Computed values

1. antipolar orthorhombic (Pbca) Hf0.5Zr0.5O2 with Zn on 3.12% of the cation sites and compensating vacancies on 1.56% of the O sites, clamped to the polar phase's (111) plane at -2% biaxial strain, in its own lowest orientation, one quasi-random Zr16Hf15ZnO63 cell: HSE06 on r2SCAN+rVV10 geometries (remark: not checked against measurements) relative energy with respect to the ferroelectric Pca2_1 film -14.7 meV per formula unit
2. monoclinic HfO2(001) on amorphous SiO2, O vacancy (charge -1; spin moment 1 μB; 2.5 Å into the monoclinic HfO2 from the interface; nearest its centre are Hf at 1.9 Å, Hf at 2.1 Å and Hf at 2.2 Å) in a stack: PBEsol on HSE06 geometries (remark: atoms' shifts narrowly missed their lab check; one small model of the interface) initial-state O 1s BE shift due to the defect for the atom with the higher of 2 distinct values 2.6 Å from its center -0.07 eV, defect-induced O 1s core-level binding-energy shift without final-state effects, for an individual atom 2.7 Å from the defect centre -0.29 eV, defect-induced O 1s core-level binding-energy shift without final-state effects, for an individual atom 2.8 Å from the defect centre -0.32 eV, defect-induced O 1s core-level binding-energy shift without final-state effects, for an individual atom 3.0 Å from the defect centre -0.23 eV, defect-induced O 1s core-level binding-energy shift without final-state effects, for an individual atom 3.1 Å from the defect centre -0.25 eV, defect-induced O 1s core-level binding-energy shift without final-state effects, for an individual atom 3.4 Å from the defect centre -0.31 eV
3. hydroxyl-covered wurtzite-type ZnO(0001) bearing 5.6 bridge-bonded OH groups per square nanometer, C atom (in C2H7O3Sn; bonded to 3 H and O; one of 2 alike) of the adsorbed product of the step O-Sn(OMe)3* + H2O → O-Sn(OH)(OMe)2* + MeOH (earlier: Sn(OMe)4 monomer binds at O-H and loses OMe as MeOH), coverage 0.92 per nm²: HSE06 ΔSCF on r2SCAN+rVV10 geometries (remark: not checked against measurements; the slab has an unscreened polarization field; the product may have lower forms) core-level C 1s binding-energy shift (relative to C bonded to 3 H and O in gaseous Sn(OMe)4) -2.58 eV
4. WN [Pm-3m], interstitial O, most stable site, O takes a site of N and pushes that atom out, O next to 4 W, host N displaced off the lattice sites: r2SCAN energy quantum of the softest of the three localised oxygen vibrations with the host held fixed 44 meV, energy quantum of the second-highest of the three localised oxygen vibrations with the host held fixed 62 meV, highest of the three localised-mode energies of oxygen (frozen host) 67 meV
5. TiN [#225], Sn_N defect, rich limits set by the pure elements or spontaneous vacancies, ignoring other compounds: optB86b-vdW on r2SCAN geometries (remark: not checked against measurements) defect formation energy of dissolved Sn, Ti-rich chemical potentials, bulk Sn reference 8.34 eV, defect formation energy of dissolved Sn, N-rich chemical potentials, bulk Sn reference 10.86 eV
6. NbP [I41md], free-standing 1.09 nm thick (112) film, 10 atomic layers, unlike faces with the top one Nb-terminated, with 3.4 F atoms/nm² adsorbed in an ordered layer on the top face, 300 K, current along [11-1]: PBEsol + non-self-consistent spin-orbit coupling on rescaled r2SCAN geometries (remark: not checked against measurements; functionals differ widely on its moments) ballistic conductance per unit width 2.67 G₀/nm, area-normalized ballistic conductance 0.191 ×10¹⁵ S/m², bulk-normalized ballistic conductance per area 5.41, conductivity relative to bulk at the same constant relaxation time 3.33, fraction of the adsorbate-free film's ballistic conductance along the same lattice direction 1.15
7. NiF2(110), reaction Ni(py)* + pyridine(g) → Ni(py)2* (py = pyridine) at a top Ni atom (originally bonded to 5 F), 1.20 nm² cell: HSE06-D3(BJ)//r2SCAN+rVV10 (remark: not checked against measurements; a state may be metastable) reaction energy of the ligand uptake step -0.37 eV
8. Ni₂Si [#62], Ir_Ni defect, the lowest of the inequivalent sites, rich limits set by the pure elements or spontaneous vacancies, ignoring other compounds: optB86b-vdW on r2SCAN geometries (remark: not checked against measurements) defect formation energy of dissolved Ir, Ni-rich chemical potentials, bulk Ir reference 0.08 eV, defect formation energy of dissolved Ir, Si-rich chemical potentials, bulk Ir reference -0.72 eV
9. amorphous In-Ga mixed oxide with a molar In-to-Ga ratio of 1:2, Ga atom (bonded to 5 O; 3.61 Å from the defect) at an O vacancy holding two H (charge 0; as two H on metals; the missing O was bonded to 2 In and 1 Ga; nearest metals Ga at 1.9 Å, Ga at 2.7 Å, In at 2.9 Å, Ga at 3.2 Å and In at 3.3 Å): HSE06 on r2SCAN geometries (remark: such values missed their lab check; a learned potential made the glass) gallium-71 quadrupolar coupling C_Q 23.7 MHz
10. TaCl₅ on the fully Si–H terminated 4H-SiC(0001) surface, coverage 1.02 per nm², intact: r2SCAN+rVV10 adsorption-induced deformation energy of the surface 0.00 eV, adsorbate distortion energy 0.00 eV, interaction energy between the deformed adsorbate and the deformed surface -0.34 eV, non-local van der Waals contribution to the adsorption energy -0.29 eV, adsorption-induced change in zero-point energy 0.01 eV, highest harmonic wavenumber of the adsorbate 409 1/cm
11. surface-hydroxylated (0001) α-Al₂O₃ (areal density of bridging OH = 15.3 nm⁻²), surface O atom (bonded to H and 2 Al, and to Al of the adsorbate; level with the adsorbate-free surface's top heavy atom) beside the adsorbed product of the step O-AlMe(OiPr)* + H2O → O-Al(OH)(OiPr)* + CH4 (earlier: AlMe2(OiPr) monomer binds at O-H and loses Me as CH4), coverage 0.73 per nm²: HSE06 ΔSCF on r2SCAN+rVV10 geometries (remark: its lab check passed, but had no case like this; the product may have lower forms) O 1s core ionization energy (relative to the vacuum level of the surface with no adsorbate, calibrated using one experimental peak) 536.16 eV, O 1s core-level shift with respect to the substrate line 2.00 eV
12. near-interface oxygen interstitial in a-HfO₂/ML-WSe₂, 0.1 Å into the monolayer WSe2 from interface 1, bonded to 1 Hf + 1 Se at charge 0, bonded to 3 Hf at charge -2, Fermi level at the VBM of monolayer WSe2, against O2 molecules: r2SCAN+rVV10 (remark: one site in one model; includes a wider rearrangement of the stack; not converged with the cell's size; not checked against measurements) E^f (q = 0) -0.55 eV, E^f (q = -1) -0.18 eV
13. Ge/1T-SnS₂ monolayer (single adatom): HSE06+D3(BJ)//r2SCAN+rVV10 (remark: not checked against measurements) adatom binding energy relative to the free atom (negative = bound) -2.286 eV
14. Si₂CN₄ [#41], Ag_C defect: r2SCAN with HSE06 band edges (remark: such peaks were too low in GaN) emission peak energy for radiative electron capture in charge state 0 2.19 eV
15. Mo [#229], C_i-H_i defect pair, 108-site supercell, 3.92 Å apart, sharing 1 host neighbour, C beside 6 Mo, H beside 4 Mo: r2SCAN relaxation volume change ΔV_rel on pairing -0.1 Å³, maximum displacement d_max of the host atoms 0.38 Å, QTAIM atomic charge q(C) -1.50 e, shortest C-Mo interatomic distance 1.96 Å, QTAIM atomic charge q(H) -0.54 e, shortest H-Mo interatomic distance 1.84 Å
16. pristine (110) surface of rutile TiO₂, ordered monolayer of the alcohol C4H10O (R-OH → RO* + H*, R = butyl, H* on a surface anion): r2SCAN+rVV10 on rev-vdW-DF2 geometries (remark: not checked against measurements; sensitive to the slab's thickness; a small difference, which magnifies errors; at one density or more, not every molecule is bonded to the surface; at one density or more, protons moved, so the layer isn't quite the equation's product) reaction energy per additional molecule as coverage goes from 3.49 to 5.23 nm⁻² (negative if favourable) -0.5 eV
17. a-InGaZnO (In:Ga:Zn = 5:1:3), O atom (neighbours Ga at 1.82 Å (which has 4 O), Zn at 1.99 Å (4 O), In at 2.10 Å (5 O); 2.57 Å from the defect) at an O vacancy (charge +2; the missing O was bonded to 2 In and 1 Ga; nearest metals In at 1.4 Å, In at 2.5 Å, Zn at 2.9 Å, Ga at 3.0 Å and Zn at 3.3 Å): HSE06 on r2SCAN geometries (remark: such values missed their lab check; a learned potential made the glass; includes a lasting rearrangement of the glass) ¹⁷O NMR quadrupolar coupling parameter C_Q 6.32 MHz, quadrupolar asymmetry parameter η_Q 0.15
18. F diffusion toward the bulk at the Nb(110) surface, 1.6 F atoms/nm², from its most stable site up to 2.15 Å deep to that 2.15 to 4.3 Å deep: r2SCAN+rVV10 on rescaled rev-vdW-DF2 geometries (remark: not checked against measurements; a lower minimum on the outer side makes the barrier from there higher) overall ΔE‡ (no ZPE correction) 0.01 eV
19. bare cubic TaN(100), distorted, W atom (bonded to 6 C) of intact adsorbed W(CO)6, coverage 0.65 per nm²: PBEsol ΔSCF on r2SCAN+rVV10 geometries (remark: its lab check passed, but had no case like this; the thin slab distorts; the surface is metastable, as it has a lower form; a lower magnetic state wasn't used; the slab is probably too thin, so it may be 0.4 eV off; its calibration, in a metal, may not carry over; less sure for a transition metal in a compound) W 4f7/2 binding energy (referenced to the Fermi level, calibrated to one measured line) 31.44 eV
20. CH₃CH(CH₃)OH(ads) → CH₃C(CH₃)OH(ads) + H(ads) on MeCp-covered Rh(111) (1.9 MeCp/nm²), 1.57 nm² cell: harmonic transition-state theory on rev-vdW-DF2 (remark: this method missed its lab check on clean surfaces' barriers; any barrier to entering the layer is left out; may be too fast, as any rise to the separated fragments isn't counted) log10 of the reactive sticking probability at 300 °C, assuming no blocking by the layer -3.3
21. homogeneous gas-phase protolytic reaction between B(CH₃)(OH)₂ and H₂O producing B(OH)₃ and CH₄: transition-state theory with Eckart tunneling on ωB97M-V//ωB97X-D3(BJ) (remark: this method missed its lab check on rates) log10 of the ratio of reaction rate to collision rate at 100 °C in the high-pressure limit -24.8, log10 of the ratio of reaction rate to collision rate at 200 °C in the high-pressure limit -20.6, log10 of the ratio of reaction rate to collision rate at 300 °C in the high-pressure limit -17.8, log10 of the ratio of reaction rate to collision rate at 400 °C in the high-pressure limit -15.7
22. amorphous In-Ga mixed oxide with a molar In-to-Ga ratio of 2:1, O atom (bonded to 1 In and 2 Ga; 1.98 Å from the defect) at interstitial H (charge -1; as a hydroxyl; nearest metals Ga at 2.5 Å, In at 2.5 Å, In at 2.9 Å, In at 2.9 Å and Ga at 2.9 Å): HSE06 on r2SCAN geometries (remark: such values missed their lab check; a learned potential made the glass; metals trap two of the electrons, and in HSE06 such forms are almost never as stable as charge +1; includes a lasting rearrangement of the glass) ¹⁷O NMR quadrupolar coupling parameter C_Q 3.97 MHz
23. the reaction Ni(CO)4* → Ni(CO)3* + CO* on Si-terminated NiSi2(111) precovered with 5.2 H per nm², 1.15 nm² cell: harmonic transition-state theory on optB88-vdW//rev-vdW-DF2 (remark: the same calculation in rev-vdW-DF2 missed its lab check on clean surfaces' barriers; any barrier to entering the layer is left out; may be too fast, as any rise to the separated fragments isn't counted) log10 of the reactive sticking probability at 300 °C, assuming no blocking by the layer -4.3
24. alpha-quartz SiO2 [P3221], N on O's site next to interstitial Na, charge +1, spin 1/2, about C1 symmetry: DD-PBE0 on HSE06 geometries total spin population on the N atoms 0.90 electrons, total spin population on the Na atoms 0.00 electrons, total spin population on the O atoms 0.09 electrons, total spin population on the Si atoms 0.01 electrons
25. Ge₄Se₃S [#2], W_Ge defect, an ordered alloy, on the 2i site with 1 S + 2 Se neighbours at a mean 2.53 Å: r2SCAN+rVV10 tungsten Bader net charge at a total defect charge of +1 1.18 e, tungsten Bader net charge at a total defect charge of 0 1.03 e, tungsten Bader net charge at a total defect charge of -1 0.90 e, tungsten Bader net charge at a total defect charge of -2 0.79 e
26. amorphous In-Ga mixed oxide with a molar In-to-Ga ratio of 1:1, O atom (bonded to 3 In and 1 Ga at 2.00 to 2.19 Å), defect-free, quenched sample 5: HSE06 on r2SCAN geometries (remark: such values missed their lab check; a learned potential made the glass) ¹⁷O NMR quadrupolar coupling parameter C_Q 2.20 MHz
27. hexagonal La₂O₃, Cr_La defect, net spin 1 μB at charge +4 and 0 μB at charge +3: DD-r2SCAN + one-dimensional multiphonon theory with HSE06 coupling (remark: an unsure charge correction; the host also self-traps holes; the repulsion is overstated; such values missed their lab check badly, and real capture can be far faster) hole capture cross section by direct multiphonon emission at room temperature for the defect in charge state +3 7.2e-20 cm²
28. amorphous In-Zn mixed oxide with a molar In-to-Zn ratio of 1:5, O atom (bonded to 4 Zn at 1.94 to 2.00 Å) (the 3rd highest in coupling of 3 such), defect-free, quenched sample 3: HSE06 on r2SCAN geometries (remark: such values missed their lab check; a learned potential made the glass) ¹⁷O NMR quadrupolar coupling parameter C_Q 1.52 MHz
29. IrSi [#62], vanadium impurity atoms dissolved, rich limits set by the pure elements or spontaneous vacancies, ignoring other compounds: optB86b-vdW on r2SCAN geometries (remark: the same calculation in r2SCAN missed its lab check; this route is in doubt) activation energy for Ir-vacancy-mediated diffusion at equilibrium under Ir-rich conditions, referenced to the most stable site 5.13 eV, Si-rich equilibrium activation enthalpy of diffusion via V_Ir, with its most stable site as the zero of energy 3.12 eV
30. HfZrO₄ [#7], Co_Hf defect, polar orthorhombic phase, Hf and Zr in alternate (001) planes, charge -2, spin 3/2, about C1 symmetry, nucleus: Hf with 7 O at 2.04 to 2.30 Å, 3.71 Å from the atom with the most spin: PBEsol on HSE06 geometries Voronoi atomic spin population ρ 0.003 electrons
31. a Si dangling bond (backed by three N) with added H near the interface of Si3N4 on the polar faces of Al0.25Ga0.75N, 5.1 Å into the amorphous Si3N4 from interface 2, the N face, (000-1), of Al0.25Ga0.75N against Si3N4: HSE06 (remark: one site in one model) net spin magnetic moment in charge state 0 0.00 μB
32. MoP [#187], isolated 0.65 nm thick (112̄0) slab, 4 atomic layers, with 5.6 O atoms/nm² adsorbed in an ordered layer on the top face, in a competing spin state with moments of up to 1.06 μB that sum to 1.12 μB: r2SCAN (remark: a lower magnetic state may have been missed; magnetic here, unlike the bulk, perhaps spuriously; functionals differ widely on its moments) total energy per 9-atom cell referenced to the spin configuration whose moments reach 0.19 μB and add up to 0.25 μB 0.031 eV